HfNi6Be6 [C2/m] | DFT-r2SCAN | formation enthalpy: -0.35 eV atom⁻¹